First-principles data

Task: estimate the DFT-r2SCAN result for Cd<sub>2</sub>MgTe<sub>4</sub>Zn (Amm2, #38) (remark: without LO-TO splitting).
Answer: top zone-centre optical mode 257 1/cm

Task: estimate the DFT-PBEsol result for Al<sub>3</sub>GaP<sub>3</sub>Sb (Cm, #8) (remark: without LO-TO splitting).
Answer: top zone-centre optical mode 420 1/cm

Task: estimate the DFT-r2SCAN result for AsGa<sub>7</sub>P<sub>6</sub> (R3m, #160) (remark: without LO-TO splitting).
Answer: top zone-centre optical mode 391 1/cm

Task: estimate the DFT-r2SCAN result for TlInMo2O8 (P-3m1) (remark: without LO-TO splitting).
Answer: top zone-centre optical mode 981 1/cm

Task: estimate the DFT-HSE06 result for AsMoO<sub>6</sub>Sr (P312, #149) (remark: without LO-TO splitting).
Answer: top zone-centre optical mode 760 1/cm

Task: estimate the DFT-r2SCAN result for Ni<sub>2</sub>Pt<sub>2</sub>W (C2/m, #12) (remark: without LO-TO splitting).
Answer: top zone-centre optical mode 220 1/cm

Task: estimate the DFT-PBEsol result for AlGa<sub>6</sub>N<sub>8</sub>Sc (P-42m, #111) (remark: without LO-TO splitting).
Answer: top zone-centre optical mode 738 1/cm

Task: estimate the MACE-MPA-0 (machine-learned potential) result for TaB (Cmcm) (+1.6% biaxial strain in the (001) plane) (remark: without LO-TO splitting).
Answer: top zone-centre optical mode 550 1/cm